Formula  Symmetry  System  Theory  Remark  Result
gupeiite (triiron silicide)  -  platinum incorporated on the silicon sublattice (Pt(Si)), on 1 of 8 sublattice sites  r²SCAN  -  average DOS within approximately ±0.4 eV of the Fermi level 0.735 states/eV per atom; spin polarization P close to the Fermi level -45.86 %; net magnetic moment of the simulation cell (spin only) 55.97 Bohr magnetons; maximum local spin moment 2.699 Bohr magnetons
Hg₂Zn₂S₃Se  Cm, monoclinic  -  SevenNet-0 (machine-learned potential)  -  heat of formation -0.4 eV atom⁻¹
1T'-tantalum(IV) telluride  C2/m, monoclinic  -  rVV10  doubtful: a reported test of magnetic order or of stability may not show what is said of it  average DOS within approximately ±0.4 eV of the Fermi level 0.434 states/eV per atom
Ga₃AlP₄  C222₁, orthorhombic  lead incorporated on the aluminum sublattice (Pb(Al)), on 1 of 8 sublattice sites  PET-OMAD-S (machine-learned potential)  -  substitution energy 2.1 eV
GaAlSe₃  -  2D sheet  HISS  -  computed width of the largest electronic gap close to E_F 3.297 eV; computed energy separation between the highest filled and lowest empty states 3.297 eV
In₂AlAs₃  Pm, monoclinic  iron incorporated on the aluminum sublattice (Fe(Al)) (site 1 of 2), on 1 of 4 sublattice sites  PBEsol+SOC  doubtful: the moment doesn't fit the electron count, so bands are partly filled on this k-mesh  net magnetic moment of the simulation cell (spin only) 4.136 Bohr magnetons; maximum local spin moment 3.203 Bohr magnetons; maximum magnitude of the site-projected orbital moment 0.115 Bohr magnetons
copper disulphide (CuS₂)  R-3m, rhombohedral  (10-10)-oriented surface, slab thickness = 8.4 Å  vdW-DF-C09  doubtful: the cells may differ in a second way, such as a distortion that only some of them made, so their differences needn't come from the stated change  average DOS within approximately ±0.2 eV of the Fermi level 0.355 states/eV per atom
PtAg₈(001) surface  I4/mmm, tetragonal  slab thickness = 8.0 Å  r²SCAN  -  surface energy 1.1 J/m2